Simulation summary

According to HSE06 ΔSCF on r²SCAN+rVV10 geometries, a Zr atom (in C9H17N2Zr; bonded to 2 N and 5 C, and to 2 N and Al of the surface) of reacted ZrCp(NMe2)3 (split into C9H17N2Zr (on Al and N) and C2H6N (on Al)) on clean AlN(101̄0) slab (coverage 0.59 per nm²) (remark: its lab check passed, but had no case like this; its calibration, in a metal, may not carry over; other products may be lower; less sure, as electrons probably drifted into a level that the hole pulls down; less sure for a transition metal in a compound) has a Zr 3d5/2 BE (vs. E_vac of the adsorbate-free surface, one-point calibration to experiment) of 186.76 eV. At the PBEsol ΔSCF on r²SCAN+rVV10 geometries level, a surface Zr atom (bonded to 6 O and H; 1.3 Å below the adsorbate-free surface's top heavy atom) beside the adsorbed product of the step O-H* + SiH2Cl2 → O-SiH2Cl* + HCl on hydroxylated monoclinic ZrO2(-111), with 4.5 bridging OH per nm² (coverage 0.75 per nm²) (remark: its lab check passed, but had no case like this; its calibration, in a metal, may not carry over; the product may have lower forms; less sure for a transition metal in a compound) shows a Zr 3d5/2 BE (vs. E_vac of the adsorbate-free surface, one-point calibration to experiment) of 185.88 eV. At the PBEsol ΔSCF on r²SCAN+rVV10 geometries level, a Zr atom (bonded to 4 Cl, and to F of the surface) of intact adsorbed ZrCl4 on (0001)-oriented β-Si₃N₄ with 6.0 F per nm² and 6.0 NH per nm² (coverage 0.67 per nm²) (remark: its lab check passed, but had no case like this; its calibration, in a metal, may not carry over; less sure, as electrons probably drifted into a level that the hole pulls down; less sure for a transition metal in a compound) shows a Zr 3d5/2 BE (vs. E_vac of the adsorbate-free surface, one-point calibration to experiment) of 187.79 eV. At the PBEsol ΔSCF on r²SCAN+rVV10 geometries level, a Zr atom (bonded to 4 Cl, and to 2 F of the surface) of intact adsorbed ZrCl4 on amorphous HfO₂ surface at a coverage of 6.7 F atoms per nm² (coverage 0.84 per nm²) (remark: its lab check passed, but had no case like this; one small patch, and a learned potential made the glass; the surface is metastable, as it has a lower form; its calibration, in a metal, may not carry over; a bond of the surface opens; less sure for a transition metal in a compound) shows a Zr 3d5/2 BE (vs. E_vac of the adsorbate-free surface, one-point calibration to experiment) of 188.38 eV.